formula	space group	system	method	result
trigonal AlFe2	P-3m1, no. 164	-	DFT (r2SCAN)	V/N 12.3 Å³ per atom
tetragonal BeHgTe2	I-42d, no. 122	temperature: 300	Boltzmann equation in PBEsol	isotropic average of κ_ph at T = 300 K from the Peierls-Boltzmann equation at the PBEsol level 2.21 W/(m K); lattice thermal conductivity along the least conductive direction at 300 K (BTE, PBEsol) 2.03 W/(m K); κ_L,max/κ_L,min at 300 K from the PBEsol phonon BTE 1.13; PBEsol-BTE average phonon linewidth normalized by frequency at 300 K 1.82 %; interband tunnelling share of κ_lat at 300 K (Boltzmann equation, PBEsol functional) 3.58 %